First-principles data

At the PET-OMat-S (machine-learned potential) level, Li2CaGeSe4 in I-42m shows a bulk modulus of 35 GPa. At the rev-vdW-DF2 level, SrCaPd2Sn4Si2 in C2, #5 shows a density of states within about 0.2 eV of the Fermi level of 0.373 states/eV per atom. According to evGW@r2SCAN, MgLiCuGeSTe3 in P1, #1 has an onset of strong absorption (10 per μm) of 2.229 eV, a reflectance at 589 nm of 28.65 %, a refractive index at 589 nm of 3.268, an extinction coefficient at 589 nm of 0.324, a refractive index at 193 nm of 2.439 and an extinction coefficient at 193 nm of 1.827. At the HSE06 level, Ti5Li3 in P4/mmm, #123 shows a formation energy of 0.24 eV per atom. According to rMS-RPBEl, W2TiTa2C5 in R3m, #160 (remark: doubtful) has a density of states within about 0.2 eV of the Fermi level of 0.355 states/eV per atom. At the r2SCAN level, NbVInC in P-3m1, #164 shows a lattice constant a of 3.123 Å, a lattice constant c of 13.87 Å, a density of 7.676 g/cm³ and a mean distance to the nearest neighbour of 2.314 Å. At the r2SCAN level, Mn2Ta2CSi2 in I4/mmm shows a density of states within about 0.2 eV of the Fermi level of 0.453 states/eV per atom, a spin polarisation near the Fermi level of -13.09 % and a largest spin moment on one atom of 1.313 μB. At the PET-OMat-S (machine-learned potential) level, TiFeNi2 in I4/mmm, #139 (remark: without LO-TO splitting) shows a highest zone-center phonon frequency of 268 cm⁻¹. At the r2SCAN level, TaNbN2 in Pc, #7 shows a theoretical band gap of 0.63 eV. According to r2SCAN+D3(BJ), C3H9In in P42/n (at 4.5 GPa) has a mean electron effective mass of 0.91 electron masses. According to SevenNet-0+D3(BJ) (machine-learned potential), carbon monoxide in Pnma, #62 (at a pressure of 0.5 GPa) has a volume of 21.9 Å³ per atom. At the LDA level, ε-tellurium(IV) iodide shows a mean electron effective mass of 1.18 electron masses. At the HSE06+D3 level, Rn in P63/mmc, #194 shows a bulk modulus of 2 GPa. At the HSE06+D3(BJ) level, C21H12OS2 in P2/c shows a formation energy of 0.01 eV per atom. According to PBEsol+DMFT, Co2CrS4 in I-42m, #121 has a largest lasting moment of a d shell in the paramagnet of 0.907 μB, a largest instantaneous moment of a d shell of 1.928 μB and a mass enhancement of the quasiparticles of 2.103. At the TASK level, U2O2Cl5 in Cmmm (remark: doubtful) shows a density of states within about 0.2 eV of the Fermi level of 0.568 states/eV per atom and a spin polarisation near the Fermi level of 100 %.